According to r2SCAN+rVV10, a free-standing Hf0.5Zr0.5O2 slab (parent phase: tetragonal P42/nmc, orientation: (001), cation layers: 12) (hkl relative to a 3.6 Å × 3.6 Å × 5.2 Å cell, alternating Hf and Zr cation planes, unpassivated) (remark: the same calculation in HSE06 missed its lab check; the k-mesh can miss a band edge) has an ionisation potential from the bulk valence band maximum averaged over the two faces of 8.30 eV.
At the PBE0-D3(BJ)//ωB97X-D3(BJ) level, gaseous Al(Me-amd) (name: (N,N'-dimethylacetamidinato)aluminium) (remark: not checked against measurements) shows an ionisation energy (vertical) of 6.76 eV and an IP_ad of 6.44 eV.
According to LAK on r2SCAN geometries, an O atom (bonded to 1 In and 2 Ga; 3.25 Å from the defect) at interstitial H (charge +1; as a hydroxyl; nearest metals In at 2.6 Å, In at 2.7 Å, Ga at 2.8 Å, In at 2.8 Å and Ga at 2.9 Å) in amorphous indium-gallium oxide (1:1 In:Ga) (remark: such values missed their lab check; a learned potential made the glass) has a ¹⁷O quadrupolar coupling constant C_Q of 4.69 MHz.
According to PBEsol on rescaled r2SCAN geometries, a free-standing [001] nanowire (d = 0.57 nm) of NiSi in Pnma (wire stoichiometry Ni6Si6, 12 atoms in the 1D unit cell, temperature 300 K, axial current flow) (remark: not checked against measurements; partly reconstructed from the ideal cut; functionals differ widely on its moments; its moments gain little, and may vanish with more k-points) has a ballistic conductance for a Fermi level shift of -0.2 eV of 1.54 G₀, a ballistic conductance for a Fermi level shift of -0.1 eV of 1.14 G₀, a ballistic conductance for a Fermi level shift of +0.1 eV of 1.00 G₀ and a ballistic conductance for a Fermi level shift of +0.2 eV of 0.160 G₀.
According to r2SCAN-D4//ωB97X-D3(BJ), the gas-phase dissociation CuCp(NCMe) → Cu(NCMe) + Cp (NCMe: acetonitrile) (remark: not checked against measurements) has a BDE(0 K) of 3.46 eV.
At the r2SCAN-D4//ωB97X-D3(BJ) level, the gas-phase dissociative ionization e⁻ + TeMe(SiH3) → TeMe + SiH3⁺ + 2 e⁻ (remark: not checked against measurements) shows a thermochemical threshold at 0 K of 10.81 eV.
At the hybrid DFT (HSE06) level, oxygen vacancy in low-density amorphous InGaZnO4 (4.75 g/cm³) (N = 168 atoms, sample 7, EF − E_CBM = 0, with respect to ½O2) (remark: a learned potential made the glass; not checked against measurements) shows a combined formation (lowest) and long-range migration energy, E_f + Eb, in the +2 charge state of 4.34 eV.
At the transition-state theory on ωB97M-V//r2SCAN+rVV10 level, the reaction O-H* + Hf(NMe2)4 → O-Hf(NMe2)3* + HNMe2 (Hf(NMe2)4 = tetrakis(dimethylamido)hafnium) at a full inhibitor layer of bis(dimethylamino)dimethylsilane (bound by SiMe2(NMe2)2 + H* → SiC4H12N* + C2H7N; 2.1 per nm²), less one molecule per cell, on amorphous SiO2 with 4.1×10¹⁴ OH/cm² (1.45 nm² surface unit cell, gas-phase pressure of 10 Pa) (remark: not checked against measurements; one patch of a glass that a learned potential made; the reference layer relaxed to a lower form; the slab has a lower form; with estimated vibrations) shows an Arrhenius activation energy for desorption of the gaseous product at 250 °C of 0.62 eV and a log10 k_des (k_des in s⁻¹) for the gaseous product at 250 °C of 10.8.
According to transition-state theory on rev-vdW-DF2//r2SCAN+rVV10 (no better than guessing on published processes), the initial uptake of HfCl4 after the inhibitor acetylacetone (enol) (100 Pa; a layer with a one-molecule gap in each cell wherever it stays) on disordered RuO2 layer on Ru(0001), with 3.8 OH per nm² (a model of ruthenium's native oxide) versus amorphous SiO2 with 4.1 OH per nm² (at 10 Pa precursor) (remark: this method missed its lab check on sticking probabilities; first steps on ideal surfaces, not a film's selectivity; one patch of a glass that a learned potential made; the slab has a lower form; this approach missed its lab check on selectivity; uptake on oxidised Ru is rough) has a log10(rate on oxidised Ru / rate on SiO2) at 150 °C of 0.1, a log10(rate on oxidised Ru / rate on SiO2) at 250 °C of 0.4 and a log10(rate on oxidised Ru / rate on SiO2) at 350 °C of 1.0.
According to r2SCAN+rVV10, the band of the N-H stretch of weakly hydrogen-bonded NH bonded to two Si (one mode per cell) at the reacting site after the step N-H* + SiH3(NiPr2) → N-SiH3* + HNiPr2 on β-Si3N4(0001) with 6.0 NH2/nm² and 6.0 NH/nm² (slab model with a cell area of 1.5 nm²) (remark: the product may have lower forms) has an average length of the stretching bonds of 1.017 Å, a longitudinal interatomic force constant (Cartesian IFC) of the bond of 39.6 eV/Å² and a H···N hydrogen bond distance of 2.41 Å.
According to LAK on r2SCAN geometries, interstitial H (charge 0; with a neutral H atom or a hole on O) in non-crystalline In–Ga–Zn oxide with [In]:[Ga]:[Zn] = 2:1:2 (remark: not checked against measurements; a learned potential made the glass; such forms are almost never the stable ones; most sites ionize in HSE06) has a σ of the entire EPR pattern (In, Ga and H hfs), avg. of 6 sites of 17.3 mT, a standard deviation σ of the entire electron paramagnetic resonance spectrum due to indium, gallium and hydrogen hyperfine splittings, smallest of 6 sites of 15.0 mT, a standard deviation σ of the entire electron paramagnetic resonance spectrum due to indium, gallium and hydrogen hyperfine splittings, largest of 6 sites of 20.8 mT and a 1σ scatter over 6 sites in the square root of the second central moment of the full ESR spectrum from In, Ga and H hyperfine splittings of 2.1 mT.
At the BEEF-vdW on rev-vdW-DF2 geometries level, an ordered monolayer of the sulfonic acid C8H18O3S (R-SO3H → RSO3* + H*, R = octyl, H* on a surface anion) on adsorbate-free monoclinic WO3(001) surface (molecules packed at 1.84 per nm², 1 to a cell) (remark: this kind of calculation missed its lab check; such changes were mostly too negative; protons moved, so the layer isn't quite the equation's product) shows a vacuum level shift ΔE_vac on coating, excluding band bending of -0.74 eV.